Relaxed structures from a DFT study of Ga on B's site at the coherent twin boundary on (111) in BAs (F-43m); a rotation twin

They can include metastable forms, forms that only their symmetry keeps from distorting, and reference structures, such as a clean host or a free molecule. Many lattices were held, and may come from another functional. Learned potentials proposed many of the starting structures, and made any amorphous part.

A periodic cell with the fault and a point defect at one site (144 As, 143 B and 1 Ga atoms), relaxed in r2SCAN:
288
Lattice="10.1538 -5.8623 0 0 11.7246 0 0 0 33.2042" pbc="T T T"
As 5.068 -2.926 2.031
As 8.459 -2.931 2.039
As 0 0 2.046
As 3.385 0.002 2.039
As 6.769 0 2.043
As 1.694 2.931 2.039
As 5.085 2.936 2.031
As 8.462 2.93 2.039
As 0 5.853 2.031
As 3.384 5.863 2.043
As 6.768 5.864 2.039
As 1.691 8.792 2.039
B 6.755 -3.9 2.712
B 1.693 -0.977 2.735
B 5.075 -0.975 2.731
B 8.461 -0.979 2.731
B 0 1.955 2.735
B 3.398 1.962 2.712
B 6.772 1.955 2.731
B 1.693 4.883 2.731
B 5.079 4.887 2.731
B 8.461 4.885 2.735
B 0 7.801 2.712
B 3.382 7.818 2.731
As 6.747 -3.895 4.772
As 1.695 -0.979 4.809
As 5.074 -0.973 4.805
As 8.459 -0.981 4.805
As 0 1.958 4.809
As 3.406 1.967 4.772
As 6.773 1.955 4.805
As 1.694 4.882 4.805
As 5.079 4.889 4.805
As 8.458 4.884 4.809
As 0 7.792 4.772
As 3.38 7.817 4.805
B 8.427 -4.865 5.457
B 3.385 -1.954 5.5
B 6.763 -1.95 5.496
B 1.727 0.997 5.457
B 5.083 0.981 5.496
B 8.461 0.97 5.496
B 0 3.91 5.5
B 3.39 3.913 5.496
B 6.768 3.908 5.5
B 1.692 6.833 5.496
B 5.07 6.843 5.496
B 0 9.731 5.457
As 8.282 -4.782 7.503
As 1.871 1.081 7.503
As -0.001 9.565 7.503
As 3.379 -1.951 7.575
As 6.743 -1.926 7.575
As 8.45 0.942 7.575
As 5.113 0.986 7.575
As 0 3.903 7.575
As 3.41 3.936 7.574
As 6.774 3.912 7.575
As 1.703 6.804 7.575
As 5.04 6.848 7.575
B 5.068 -2.926 8.269
B 8.422 -2.886 8.266
Ga 0 0 8.284
B 3.443 0.012 8.266
B 6.769 0.001 8.27
B 5.085 2.937 8.269
B 8.442 2.876 8.266
B 1.731 2.976 8.266
B 0 5.853 8.269
B 3.384 5.863 8.27
B 6.711 5.874 8.266
B 1.711 8.738 8.266
As 5.075 -2.93 10.366
As 8.456 -2.931 10.369
As 3.386 0.005 10.369
As 6.769 0.001 10.369
As 1.697 2.931 10.369
As 5.078 2.933 10.366
As 8.464 2.928 10.369
As 0 5.861 10.366
As 3.384 5.863 10.368
As 6.767 5.868 10.369
As 1.689 8.79 10.369
As 0 0 10.594
B 8.435 -4.87 11.121
B 3.383 -1.953 11.061
B 6.767 -1.953 11.068
B 1.717 0.992 11.121
B 5.077 0.979 11.068
B 8.462 0.976 11.068
B 0 3.908 11.061
B 3.386 3.909 11.068
B 6.77 3.909 11.061
B 1.691 6.838 11.068
B 5.075 6.842 11.068
B 0 9.741 11.121
As 3.383 -1.953 13.135
As 6.766 -1.953 13.14
As 5.079 0.98 13.14
As 8.462 0.974 13.14
As 0 3.907 13.135
As 3.388 3.91 13.14
As 6.77 3.909 13.135
As 1.691 6.837 13.14
As 5.074 6.842 13.14
As 8.44 -4.872 13.175
As 1.714 0.99 13.175
As 0 9.746 13.175
B 1.695 -0.978 13.838
B 5.075 -0.975 13.828
B 8.46 -0.979 13.828
B 0 1.958 13.838
B 6.771 1.955 13.828
B 1.693 4.883 13.828
B 5.078 4.888 13.828
B 8.458 4.884 13.838
B 3.382 7.817 13.828
B 6.755 -3.899 13.851
B 3.398 1.963 13.851
B 0 7.8 13.852
As 6.761 -3.903 15.915
As 1.694 -0.978 15.908
As 5.076 -0.976 15.902
As 8.461 -0.978 15.902
As 0 1.957 15.908
As 3.392 1.959 15.915
As 6.77 1.955 15.902
As 1.692 4.884 15.902
As 5.078 4.887 15.902
As 8.459 4.885 15.908
As 0 7.808 15.915
As 3.383 7.818 15.902
B 5.071 -2.928 16.599
B 8.459 -2.93 16.596
B 0 0 16.593
B 3.386 0.001 16.596
B 6.769 0 16.59
B 1.694 2.932 16.596
B 5.082 2.935 16.599
B 8.461 2.929 16.596
B 0 5.857 16.599
B 3.384 5.863 16.59
B 6.767 5.864 16.596
B 1.692 8.792 16.596
As 5.074 -2.929 18.667
As 8.461 -2.93 18.666
As 0 0 18.665
As 3.385 0 18.666
As 6.769 0 18.663
As 1.693 2.932 18.666
As 5.08 2.933 18.667
As 8.461 2.931 18.666
As 0 5.859 18.667
As 3.384 5.863 18.663
As 6.768 5.863 18.666
As 1.692 8.793 18.666
B 8.461 -4.885 19.354
B 3.383 -1.953 19.357
B 6.768 -1.953 19.354
B 1.692 0.977 19.354
B 5.078 0.978 19.354
B 8.461 0.976 19.354
B 0 3.907 19.357
B 3.385 3.909 19.354
B 6.77 3.909 19.357
B 1.692 6.838 19.354
B 5.076 6.84 19.354
B 0 9.77 19.354
As 8.461 -4.885 21.424
As 3.384 -1.954 21.426
As 6.769 -1.954 21.424
As 1.692 0.977 21.424
As 5.077 0.977 21.424
As 8.461 0.977 21.424
As 0 3.907 21.426
As 3.385 3.909 21.424
As 6.77 3.909 21.426
As 1.692 6.839 21.424
As 5.076 6.839 21.424
As 0 9.771 21.424
B 6.769 -3.908 22.113
B 1.692 -0.977 22.114
B 5.077 -0.977 22.114
B 8.461 -0.977 22.114
B 0 1.954 22.114
B 3.385 1.954 22.113
B 6.769 1.954 22.114
B 1.692 4.885 22.114
B 5.077 4.885 22.114
B 8.462 4.885 22.114
B 0 7.816 22.113
B 3.384 7.816 22.114
As 6.769 -3.908 24.182
As 1.692 -0.977 24.182
As 5.077 -0.977 24.182
As 8.461 -0.977 24.182
As 0 1.954 24.182
As 3.385 1.954 24.182
As 6.769 1.954 24.182
As 1.692 4.885 24.182
As 5.077 4.885 24.182
As 8.462 4.885 24.182
As 0 7.816 24.182
As 3.385 7.816 24.182
B 5.077 -2.931 24.872
B 8.461 -2.932 24.872
B 0 0 24.872
B 3.384 0 24.872
B 6.769 0 24.872
B 1.692 2.931 24.872
B 5.077 2.931 24.872
B 8.461 2.931 24.872
B 0 5.862 24.872
B 3.384 5.862 24.872
B 6.769 5.862 24.872
B 1.692 8.793 24.872
As 5.077 -2.931 26.964
As 8.461 -2.932 26.964
As 0 0 26.963
As 3.384 0 26.964
As 6.769 0 26.964
As 1.692 2.931 26.964
As 5.077 2.931 26.964
As 8.461 2.931 26.964
As 0 5.862 26.964
As 3.384 5.862 26.964
As 6.769 5.862 26.964
As 1.692 8.793 26.964
B 6.769 -3.908 27.659
B 1.692 -0.977 27.658
B 5.077 -0.977 27.658
B 8.461 -0.977 27.658
B 0 1.953 27.658
B 3.385 1.954 27.659
B 6.769 1.954 27.658
B 1.692 4.885 27.658
B 5.077 4.885 27.658
B 8.462 4.885 27.658
B 0 7.816 27.659
B 3.385 7.816 27.658
As 6.769 -3.908 29.726
As 1.691 -0.977 29.724
As 5.077 -0.977 29.725
As 8.461 -0.977 29.725
As 0 1.953 29.724
As 3.384 1.954 29.726
As 6.769 1.954 29.725
As 1.692 4.885 29.725
As 5.077 4.885 29.725
As 8.462 4.885 29.724
As 0 7.816 29.726
As 3.384 7.816 29.725
B 8.462 -4.885 30.414
B 3.383 -1.953 30.411
B 6.769 -1.954 30.414
B 1.692 0.977 30.414
B 5.077 0.977 30.414
B 8.461 0.977 30.414
B 0 3.907 30.411
B 3.385 3.908 30.414
B 6.77 3.909 30.411
B 1.693 6.839 30.414
B 5.077 6.839 30.414
B 0 9.771 30.414
As 8.462 -4.886 32.485
As 3.382 -1.953 32.48
As 6.768 -1.954 32.484
As 1.692 0.977 32.485
As 5.077 0.978 32.484
As 8.461 0.976 32.484
As 0 3.906 32.48
As 3.385 3.909 32.484
As 6.771 3.91 32.48
As 1.692 6.838 32.484
As 5.076 6.84 32.484
As 0 9.771 32.485
B 5.072 -2.928 33.168
B 8.462 -2.931 33.173
B 0 0 33.177
B 3.384 0 33.173
B 6.769 0 33.175
B 1.692 2.931 33.173
B 5.082 2.934 33.168
B 8.461 2.931 33.173
B 0 5.857 33.168
B 3.385 5.863 33.175
B 6.769 5.862 33.173
B 1.692 8.794 33.173

A periodic cell with the fault and a point defect at one site (144 As, 143 B and 1 Ga atoms), relaxed in r2SCAN:
288
Lattice="10.1538 -5.8623 0 0 11.7246 0 0 0 33.2042" pbc="T T T"
As 5.075 -2.931 2.041
As 8.461 -2.931 2.044
As 0 0 2.045
As 3.384 0 2.046
As 6.768 0.001 2.041
As 1.692 2.931 2.046
As 5.076 2.931 2.044
As 8.462 2.931 2.041
As -0.001 5.862 2.041
As 3.385 5.862 2.041
As 6.769 5.863 2.041
As 1.692 8.794 2.044
B 6.767 -3.907 2.729
B 1.692 -0.976 2.737
B 5.077 -0.977 2.732
B 8.459 -0.976 2.729
B 0 1.954 2.737
B 3.384 1.954 2.736
B 6.771 1.956 2.729
B 1.692 4.886 2.732
B 5.079 4.886 2.729
B 8.461 4.885 2.732
B 0 7.814 2.73
B 3.384 7.814 2.729
As 6.765 -3.905 4.798
As 1.692 -0.977 4.809
As 5.078 -0.977 4.802
As 8.457 -0.975 4.798
As -0.001 1.955 4.809
As 3.385 1.955 4.809
As 6.773 1.957 4.798
As 1.692 4.887 4.802
As 5.081 4.888 4.798
As 8.46 4.885 4.802
As 0 7.813 4.798
As 3.384 7.813 4.798
B 6.769 -1.953 5.495
B 10.147 -1.947 5.485
B 1.692 0.978 5.509
B 5.085 0.98 5.485
B 8.461 0.978 5.491
B 3.391 3.915 5.485
B 6.769 3.909 5.495
B 10.152 3.9 5.485
B 1.692 6.84 5.495
B 5.077 6.84 5.491
B 8.453 6.843 5.485
B 3.386 9.763 5.485
As 10.145 -1.941 7.549
As 5.092 0.979 7.549
As 3.393 3.921 7.549
As 10.147 3.896 7.549
As 8.446 6.841 7.549
As 3.391 9.758 7.549
As 6.771 -1.954 7.568
As 1.692 0.978 7.588
As 8.461 0.978 7.563
As 6.767 3.908 7.568
As 1.692 6.842 7.569
As 5.077 6.84 7.563
B 3.419 -0.019 8.219
B 1.692 2.972 8.219
B 10.12 5.844 8.219
B 8.465 -2.932 8.256
B 6.777 0 8.262
B 10.151 0.008 8.262
B 5.074 2.93 8.256
B 8.457 2.926 8.262
B 3.388 5.871 8.262
B 6.761 5.862 8.262
B 1.692 8.798 8.256
B 5.082 8.788 8.262
As 3.568 -0.104 10.284
As 1.692 3.144 10.284
As 9.971 5.757 10.285
As 8.466 -2.933 10.354
As 6.807 -0.004 10.363
As 10.139 0.036 10.363
As 5.072 2.929 10.354
As 8.438 2.902 10.363
As 3.399 5.899 10.363
As 6.731 5.858 10.363
As 1.692 8.8 10.354
As 5.1 8.764 10.363
B 6.777 -1.958 11.057
B 10.131 -1.899 11.055
Ga 1.692 0.978 11.062
B 5.135 0.97 11.055
B 8.461 0.978 11.065
B 6.761 3.904 11.057
B 10.118 3.863 11.055
B 3.407 3.963 11.055
B 1.692 6.849 11.057
B 5.077 6.84 11.065
B 8.403 6.832 11.055
B 3.42 9.725 11.055
As 3.389 -1.953 13.134
As 6.773 -1.956 13.131
As 5.079 0.974 13.134
As 8.462 0.978 13.137
As 0.002 3.913 13.134
As 3.382 3.913 13.134
As 6.765 3.906 13.131
As 10.15 3.909 13.134
As 1.692 6.845 13.131
As 5.077 6.84 13.137
As 8.459 6.836 13.134
As 1.693 0.978 13.358
B 6.77 -3.908 13.828
B 5.081 -0.979 13.825
B 8.463 -0.977 13.828
B 6.768 1.954 13.828
B 1.692 4.891 13.825
B 5.075 4.885 13.828
B 8.457 4.883 13.826
B -0.001 7.819 13.828
B 3.385 7.819 13.828
B 10.127 -3.893 13.879
B 3.411 1.97 13.879
B 1.692 10.718 13.879
As 6.768 -3.906 15.904
As 10.131 -3.895 15.936
As 5.078 -0.977 15.9
As 8.46 -0.976 15.904
As 3.407 1.968 15.936
As 6.77 1.956 15.904
As 1.692 4.887 15.9
As 5.078 4.886 15.904
As 8.46 4.885 15.901
As 0 7.815 15.904
As 3.384 7.815 15.904
As 1.692 10.722 15.936
B 5.075 -2.931 16.593
B 8.447 -2.923 16.616
B 3.388 -0.002 16.599
B 6.769 0.002 16.593
B 10.153 -0.001 16.593
B 1.692 2.936 16.599
B 5.09 2.939 16.615
B 8.462 2.931 16.593
B 3.385 5.862 16.593
B 6.769 5.864 16.593
B 10.15 5.861 16.599
B 1.692 8.778 16.616
As 5.076 -2.931 18.666
As 8.453 -2.927 18.679
As 3.386 -0.001 18.67
As 6.768 0 18.666
As 1.692 2.934 18.67
As 5.084 2.936 18.679
As 8.462 2.931 18.666
As -0.001 5.862 18.666
As 3.384 5.862 18.666
As 6.769 5.863 18.666
As 10.151 5.861 18.67
As 1.692 8.785 18.679
B 8.459 -4.885 19.359
B 6.764 -1.952 19.363
B 10.152 -1.953 19.359
B 1.692 0.977 19.355
B 5.078 0.978 19.359
B 8.461 0.977 19.356
B 3.386 3.909 19.359
B 6.773 3.911 19.363
B 1.692 6.834 19.363
B 5.076 6.839 19.356
B -0.001 9.768 19.359
B 3.384 9.768 19.359
As 3.384 -1.955 21.429
As 6.766 -1.953 21.431
As 1.692 0.977 21.427
As 5.077 0.976 21.429
As 8.461 0.977 21.427
As -0.001 3.908 21.429
As 3.384 3.908 21.429
As 6.771 3.909 21.431
As 1.692 6.836 21.431
As 5.076 6.839 21.427
As 8.46 6.839 21.429
As -0.001 9.769 21.429
B 6.768 -3.908 22.118
B 1.692 -0.978 22.117
B 5.075 -0.977 22.12
B 8.46 -0.977 22.118
B -0.001 1.954 22.117
B 3.384 1.953 22.117
B 6.769 1.954 22.118
B 1.692 4.883 22.12
B 5.077 4.885 22.118
B 8.462 4.885 22.12
B -0.001 7.815 22.118
B 3.384 7.815 22.118
As 6.768 -3.909 24.186
As 1.692 -0.978 24.186
As 5.076 -0.977 24.187
As 8.461 -0.977 24.187
As -0.001 1.953 24.186
As 3.384 1.953 24.186
As 6.769 1.954 24.187
As 1.692 4.884 24.188
As 5.077 4.885 24.187
As 8.462 4.885 24.188
As -0.001 7.815 24.187
As 3.384 7.815 24.187
B 5.076 -2.932 24.877
B 8.461 -2.932 24.877
B 0 -0.001 24.877
B 3.384 -0.001 24.877
B 6.768 -0.001 24.877
B 1.692 2.93 24.877
B 5.076 2.93 24.877
B 8.461 2.931 24.877
B -0.001 5.861 24.877
B 3.384 5.861 24.877
B 6.769 5.862 24.877
B 1.692 8.793 24.877
As 8.461 -2.932 26.968
As 0 -0.001 26.968
As 3.384 -0.001 26.968
As 6.769 -0.001 26.969
As 1.692 2.93 26.968
As 5.076 2.93 26.968
As 8.461 2.93 26.969
As -0.001 5.862 26.969
As 3.384 5.862 26.968
As 6.768 5.862 26.969
As 1.692 8.793 26.968
As 5.076 8.793 26.968
B 6.769 -3.909 27.663
B 1.692 -0.978 27.663
B 5.076 -0.978 27.663
B 8.461 -0.978 27.663
B 0 1.953 27.663
B 3.384 1.953 27.663
B 6.769 1.953 27.663
B 1.692 4.884 27.663
B 5.076 4.885 27.663
B 8.461 4.885 27.663
B 0 7.816 27.663
B 3.384 7.816 27.663
As 6.769 -3.909 29.729
As 1.692 -0.977 29.729
As 5.076 -0.977 29.729
As 8.461 -0.978 29.73
As -0.001 1.954 29.729
As 3.384 1.954 29.729
As 6.768 1.954 29.729
As 1.692 4.885 29.729
As 5.076 4.885 29.729
As 8.461 4.885 29.73
As -0.001 7.816 29.73
As 3.384 7.816 29.729
B 8.461 -4.886 30.418
B 3.384 -1.954 30.418
B 6.769 -1.955 30.418
B 1.692 0.977 30.418
B 5.076 0.977 30.418
B 8.461 0.977 30.418
B 0 3.907 30.418
B 3.384 3.907 30.418
B 6.769 3.908 30.418
B 1.692 6.839 30.418
B 5.076 6.839 30.418
B 0 9.77 30.418
As 8.462 -4.886 32.488
As 3.384 -1.954 32.488
As 6.769 -1.954 32.488
As 1.692 0.977 32.489
As 5.076 0.977 32.488
As 8.461 0.977 32.487
As 0 3.908 32.488
As 3.384 3.908 32.488
As 6.769 3.908 32.488
As 1.692 6.839 32.488
As 5.076 6.839 32.487
As 0 9.771 32.488
B 5.076 -2.931 33.176
B 8.461 -2.931 33.177
B 0 0 33.179
B 3.384 0 33.179
B 6.768 0 33.176
B 1.692 2.931 33.179
B 5.076 2.931 33.177
B 8.462 2.931 33.176
B 0 5.862 33.176
B 3.384 5.862 33.176
B 6.769 5.863 33.176
B 1.692 8.794 33.177

A periodic cell with the fault and a point defect at one site (144 As, 143 B and 1 Ga atoms), relaxed in r2SCAN:
288
Lattice="10.1538 -5.8623 0 0 11.7246 0 0 0 33.2042" pbc="T T T"
As 8.439 -2.919 2.007
As 3.388 -0.002 2.044
As 6.767 0.003 2.041
As 10.151 -0.004 2.041
As 1.692 2.934 2.044
As 5.099 2.943 2.007
As 8.466 2.93 2.041
As 3.387 5.858 2.041
As 6.771 5.865 2.041
As 10.15 5.86 2.044
As 1.692 8.767 2.007
As 5.073 8.793 2.041
B 6.763 -3.906 2.732
B 10.118 -3.888 2.691
B 5.078 -0.978 2.736
B 8.456 -0.974 2.733
B 3.421 1.975 2.69
B 6.775 1.957 2.732
B 1.692 4.886 2.736
B 5.083 4.888 2.732
B 8.46 4.884 2.736
B 0 7.809 2.732
B 3.385 7.809 2.732
B 1.692 10.706 2.69
As 9.973 -3.805 4.737
As 3.565 2.058 4.737
As 1.692 10.538 4.737
As 5.073 -0.976 4.811
As 8.437 -0.951 4.814
As 10.142 1.919 4.814
As 6.805 1.961 4.814
As 1.692 4.881 4.811
As 5.101 4.912 4.814
As 8.465 4.887 4.811
As 3.396 7.781 4.814
As 6.733 7.823 4.814
B 6.762 -1.95 5.507
B 10.118 -1.909 5.503
Ga 1.693 0.976 5.501
B 5.134 0.985 5.503
B 8.462 0.976 5.506
B 6.777 3.912 5.507
B 10.132 3.854 5.503
B 3.421 3.953 5.503
B 1.692 6.83 5.507
B 5.077 6.839 5.506
B 8.404 6.847 5.503
B 3.406 9.716 5.503
As 8.461 -4.882 7.585
As 6.765 -1.952 7.583
As 10.15 -1.956 7.585
As 5.077 0.981 7.585
As 8.462 0.976 7.581
As 3.388 3.906 7.585
As 6.773 3.91 7.583
As 1.692 6.835 7.583
As 5.077 6.839 7.581
As 0.003 9.767 7.585
As 3.381 9.767 7.585
As 1.692 0.977 7.793
B 8.458 -2.929 8.28
B 3.407 -0.013 8.329
B 6.769 0.002 8.278
B 10.152 -0.002 8.278
B 5.081 2.933 8.28
B 8.464 2.93 8.278
B 1.692 2.956 8.329
B 10.132 5.849 8.329
B 3.387 5.86 8.278
B 6.77 5.864 8.278
B 1.692 8.789 8.28
B 5.075 8.792 8.278
As 8.462 -2.932 10.378
As 3.403 -0.011 10.41
As 6.772 -0.001 10.375
As 5.076 2.93 10.378
As 8.46 2.929 10.375
As 1.692 2.953 10.409
As -0.001 5.864 10.375
As 3.386 5.864 10.375
As 6.767 5.862 10.375
As 10.135 5.851 10.41
As 1.692 8.794 10.378
As 5.078 8.791 10.375
B 6.77 -1.955 11.071
B 10.147 -1.947 11.085
B 1.692 0.977 11.078
B 5.086 0.978 11.085
B 8.461 0.977 11.071
B 3.39 3.915 11.085
B 6.768 3.907 11.071
B 10.15 3.899 11.085
B 1.692 6.84 11.071
B 5.077 6.839 11.071
B 8.452 6.84 11.085
B 3.388 9.761 11.085
As 8.457 -4.883 13.149
As 6.769 -1.954 13.141
As 10.15 -1.951 13.149
As 1.692 0.977 13.145
As 5.082 0.979 13.149
As 8.462 0.977 13.142
As 3.389 3.911 13.149
As 6.77 3.908 13.141
As 1.693 6.839 13.141
As 5.077 6.839 13.142
As -0.001 9.765 13.149
As 3.385 9.765 13.149
B 6.767 -3.907 13.835
B 10.152 -3.908 13.833
B 5.078 -0.978 13.833
B 8.459 -0.976 13.835
B 3.386 1.955 13.833
B 6.772 1.955 13.835
B 1.692 4.886 13.833
B 5.079 4.886 13.835
B 8.461 4.884 13.833
B 0 7.813 13.835
B 3.385 7.813 13.835
B 1.692 10.745 13.833
As 6.768 -3.907 15.904
As 1.692 -0.977 15.903
As 5.077 -0.977 15.903
As 8.46 -0.976 15.904
As 0 1.955 15.903
As 3.385 1.954 15.903
As 6.771 1.955 15.904
As 1.692 4.886 15.903
As 5.078 4.886 15.904
As 8.461 4.885 15.903
As 0 7.815 15.904
As 3.385 7.815 15.904
B 5.076 -2.931 16.593
B 8.461 -2.931 16.592
B 0 0 16.592
B 3.385 0 16.592
B 6.769 0.001 16.593
B 1.692 2.931 16.592
B 5.078 2.931 16.593
B 8.462 2.931 16.593
B 0 5.862 16.593
B 3.385 5.862 16.593
B 6.769 5.863 16.593
B 1.692 8.793 16.592
As 5.077 -2.931 18.663
As 8.461 -2.931 18.663
As 0 0 18.662
As 3.385 0 18.662
As 6.769 0 18.662
As 1.692 2.931 18.662
As 5.077 2.931 18.663
As 8.462 2.932 18.662
As 0 5.862 18.663
As 3.385 5.862 18.662
As 6.77 5.863 18.662
As 1.692 8.793 18.663
B 8.461 -4.885 19.351
B 3.384 -1.954 19.351
B 6.769 -1.954 19.351
B 1.692 0.977 19.351
B 5.077 0.977 19.351
B 8.461 0.977 19.351
B 0 3.908 19.351
B 3.384 3.908 19.351
B 6.769 3.908 19.351
B 1.692 6.839 19.351
B 5.077 6.839 19.351
B 0 9.771 19.351
As 8.462 -4.885 21.421
As 3.384 -1.954 21.421
As 6.769 -1.954 21.421
As 1.692 0.977 21.421
As 5.077 0.977 21.421
As 8.461 0.977 21.421
As 0 3.908 21.421
As 3.385 3.908 21.421
As 6.769 3.908 21.421
As 1.692 6.84 21.421
As 5.077 6.839 21.421
As 0 9.771 21.421
B 6.769 -3.908 22.11
B 1.692 -0.977 22.11
B 5.077 -0.977 22.109
B 8.461 -0.977 22.11
B 0 1.954 22.11
B 3.384 1.954 22.11
B 6.769 1.954 22.11
B 1.692 4.885 22.109
B 5.077 4.885 22.11
B 8.461 4.885 22.109
B 0 7.816 22.109
B 3.384 7.816 22.109
As 6.769 -3.908 24.178
As 1.692 -0.977 24.178
As 5.077 -0.977 24.178
As 8.462 -0.977 24.178
As 0 1.954 24.178
As 3.384 1.954 24.178
As 6.769 1.954 24.178
As 1.692 4.885 24.178
As 5.077 4.885 24.178
As 8.462 4.885 24.178
As 0 7.817 24.178
As 3.385 7.817 24.178
B 5.077 -2.931 24.868
B 8.462 -2.931 24.868
B 0 0 24.868
B 3.384 0 24.868
B 6.769 0 24.868
B 1.692 2.931 24.868
B 5.076 2.931 24.868
B 8.461 2.931 24.868
B 0 5.862 24.868
B 3.384 5.862 24.868
B 6.769 5.862 24.868
B 1.692 8.794 24.868
As 5.077 -2.931 26.959
As 8.461 -2.931 26.96
As 0 0 26.959
As 3.384 0 26.959
As 6.769 0 26.959
As 1.692 2.93 26.959
As 5.077 2.931 26.96
As 8.461 2.931 26.959
As 0 5.862 26.959
As 3.384 5.862 26.959
As 6.769 5.862 26.959
As 1.692 8.793 26.96
B 6.769 -3.908 27.654
B 1.692 -0.977 27.654
B 5.076 -0.976 27.652
B 8.461 -0.977 27.654
B 0 1.954 27.654
B 3.384 1.954 27.654
B 6.769 1.954 27.654
B 1.692 4.884 27.652
B 5.077 4.885 27.654
B 8.463 4.886 27.652
B 0 7.816 27.654
B 3.385 7.816 27.654
As 6.768 -3.908 29.721
As 1.692 -0.977 29.722
As 5.074 -0.976 29.716
As 8.46 -0.977 29.721
As 0 1.953 29.722
As 3.384 1.953 29.722
As 6.77 1.954 29.721
As 1.692 4.882 29.716
As 5.078 4.885 29.72
As 8.463 4.886 29.716
As 0 7.815 29.72
As 3.384 7.815 29.72
B 8.461 -4.886 30.409
B 3.385 -1.954 30.409
B 6.764 -1.951 30.404
B 1.692 0.977 30.413
B 5.077 0.977 30.409
B 8.461 0.977 30.411
B 0 3.908 30.409
B 3.384 3.908 30.409
B 6.774 3.911 30.404
B 1.692 6.833 30.404
B 5.077 6.839 30.411
B 0 9.77 30.409
As 8.46 -4.884 32.479
As 10.152 -1.955 32.479
As 6.76 -1.95 32.47
As 1.692 0.977 32.486
As 5.078 0.978 32.479
As 8.461 0.976 32.482
As 3.387 3.908 32.479
As 6.778 3.913 32.47
As 1.692 6.829 32.47
As 5.077 6.839 32.482
As 0.001 9.768 32.479
As 3.383 9.768 32.479
B 5.074 -2.931 33.171
B 8.447 -2.923 33.151
B 3.385 -0.001 33.175
B 6.767 0.001 33.171
B 1.692 2.932 33.174
B 5.091 2.939 33.151
B 8.464 2.931 33.171
B -0.001 5.859 33.171
B 3.385 5.86 33.171
B 6.771 5.864 33.171
B 10.153 5.861 33.174
B 1.692 8.777 33.151
